- YNiGa5 (P4/mmm, no. 123): r2SCAN net spin moment 0.00 μB per atom